{"compound": "triclinic Cl2 Li1 (100)", "space_group": "#2", "system": "t_film = 14.0 Å", "method": "PBEsol", "average nearest-neighbor distance ⟨d_NN⟩ [angstrom]": 2.251, "distance between the top and bottom atomic planes of the slab [angstrom]": 11.95, "shortest nearest-neighbor distance [angstrom]": 2.053}
{"compound": "orthorhombic Ba4 Ni1", "space_group": "#43", "system": "neutral Ba vacancy (13-fold site), 30-atom host supercell, Ni-rich regime", "method": "PBEsol", "E_f [eV]": 1.35}
{"compound": "tetragonal Ge1 Si1 Ta4", "space_group": "#124", "method": "BEEF-vdW", "near-Fermi-level density of states (DOS, window half-width ≈ 0.4 eV) [states/eV per atom]": 0.592}
{"compound": "hexagonal Ca1 Cu1 Sb1 (112̄0)", "space_group": "#194", "system": "t_film = 4.4 Å", "method": "HSE06", "remark": "doubtful: it includes the strain energy of another functional's geometry", "γ_surf [J m⁻²]": 0.80}
{"compound": "rhombohedral Al5 As5 Ga1 P1", "space_group": "#146", "system": "neutral As vacancy (site 3 of 3), 24-atom supercell, referenced to the pure elements", "method": "HSE06", "remark": "doubtful: it includes the strain energy of another functional's geometry", "E_f [eV]": 4.59}
{"compound": "triclinic Bi6 P1 Sb1 Si4 Zn4", "space_group": "#1", "method": "LDA", "remark": "doubtful: it includes the strain energy of another functional's geometry", "E_f [eV per atom]": 0.26}
{"compound": "hexagonal Mg1 Pb1 S1 Se1 (112̄0)", "space_group": "#187", "system": "t_film = 10.0 Å", "method": "HISS", "valence band maximum below the vacuum level [eV]": 5.75}
{"compound": "tetragonal Mo1 N2 W2 Zr1", "space_group": "#99", "method": "optPBE-vdW", "calculated energy band gap [eV]": 0.00}
{"compound": "monoclinic Al1 As1 Ga2 Se3 (010)", "space_group": "#8", "system": "t_film = 7.7 Å", "method": "WC", "remark": "doubtful: the cells may differ in a second way, such as a distortion that only some of them made, so their differences needn't come from the stated change", "valence band maximum below the vacuum level [eV]": 5.95}
{"compound": "monoclinic As1 O6 Sb1 U1", "space_group": "#8", "system": "2D form, 1L", "method": "HLE16", "remark": "doubtful", "valence band maximum below the vacuum level [eV]": 7.84}
{"compound": "cubic Ir1 Nb1 Ta1 Ti1", "space_group": "#216", "system": "neutral Nb-on-Ta antisite defect, 32-atom supercell, referenced to the pure elements", "method": "PBEsol", "E_f [eV]": 0.10}
{"compound": "monoclinic Hf4 S5 Te3", "space_group": "#6", "method": "LDA", "calculated energy gap between occupied and unoccupied states [eV]": 0.000}
{"compound": "tetragonal Co2 Fe1 Mn1 Ni4", "space_group": "#99", "system": "Ag substitutional on Ni (next to 4 Co, 4 Fe and 4 Ni), 1 in every 16 substituted", "method": "r2SCAN", "substitution energy E_sub [eV]": 1.43}
{"compound": "monoclinic Ge1 Ni3 Si2 (100)", "space_group": "#11", "system": "t_film = 11.4 Å", "method": "HSE06", "workfunction [eV]": 4.78}
{"compound": "tetragonal Au2 Ba1 P2 Sr1", "space_group": "#119", "method": "r2SCAN", "volume per atom [Å3/atom]": 24.5}
{"compound": "Sc2ZnAl", "space_group": "P4/mmm", "system": "(110) surface, 9.3 Å film", "method": "mBEEF", "calculated energy band gap [eV]": 0.00}
{"compound": "tetragonal Ag1 Sc2 Zr2", "space_group": "#139", "method": "PBEsol", "E_f [eV per atom]": -0.12}
{"compound": "trigonal F6 Pd1 Sn1", "space_group": "#163", "system": "Cr substitutional on Pd, 1 in every 6 substituted", "method": "optB88-vdW", "near-Fermi-level density of states (DOS, window half-width ≈ 0.4 eV) [states/eV per atom]": 0.540, "spin polarization P close to the Fermi level [%]": 0.04, "maximum local spin moment [μ_B]": 2.749}
{"compound": "tetragonal Ag1 Cu2 Ni1", "space_group": "#123", "method": "PBEsol", "near-Fermi-level density of states (DOS, window half-width ≈ 0.4 eV) [states/eV per atom]": 0.705}
{"compound": "trigonal Pt4 Rh7 Ru1", "space_group": "#164", "system": "Al substitutional on Pt (site 1 of 2), 25% Al-doped", "method": "HSE06", "near-Fermi-level density of states (DOS, window half-width ≈ 0.4 eV) [states/eV per atom]": 0.831}
{"compound": "tetragonal Au1 Cu5 Ga2", "space_group": "#139", "system": "neutral Ga-on-Cu antisite defect (next to 8 Cu and 4 Ga), 32-atom supercell, referenced to the pure elements", "method": "PET-OMAD-S (machine-learned potential)", "E_f [eV]": -0.02}
{"compound": "monoclinic Al2 Ga1 In3 Sb6", "space_group": "#3", "system": "neutral In vacancy (site 1 of 2), 24-atom supercell, referenced to the pure elements", "method": "PET-OMAD-S (machine-learned potential)", "E_f [eV]": 2.25}
{"compound": "Cu2SiTe3", "space_group": "Fdd2", "system": "(010) surface, 12.5 Å film", "method": "SCAN+rVV10", "remark": "doubtful: the gap is so narrow that the bands may be crossed or inverted", "calculated lowest direct band-gap energy E_dir [eV]": 0.446}
{"compound": "tetragonal Au1 Ge1 La2", "space_group": "#123", "system": "neutral La-on-Au antisite defect, 32-atom supercell, referenced to the pure elements", "method": "optPBE-vdW", "remark": "doubtful: it includes the strain energy of another functional's geometry", "E_f [eV]": 2.75}